## MgC2 (magnesium dicarbide), (110) film, thickness ≈ 14 Å
WC results
calculated VBM–CBM gap: 2.35 eV

## Mn6FeCo5 (Immm), (001) surface, 17.8 Å film
vdW-DF-C09 results
calculated VBM–CBM gap: 0.00 eV

## (110)-oriented TaPt surface (P4/mmm), film thickness 13.8 Å
HSE06 results
calculated VBM–CBM gap: 0.00 eV
measured: bulk TaPt (phase not stated): band gap 0 eV (a metal, no gap)

## YSc2Hf3C3N3 (Cm)
HSE06 results
calculated VBM–CBM gap: 0.00 eV

## BaZn2Al (R3m)
PBEsol results
calculated VBM–CBM gap: 0.00 eV

## TiRh2Al (I4/mmm), (100) surface, 4.1 Å film
HSE06 results
calculated VBM–CBM gap: 0.00 eV

## (001)-oriented YMoN3 surface (C2/c), film thickness 5.8 Å
HSE06 results
calculated VBM–CBM gap: 2.47 eV

## NbMoS4 (Cm), sheet, 1 monolayer
LDA results
calculated VBM–CBM gap: 0.00 eV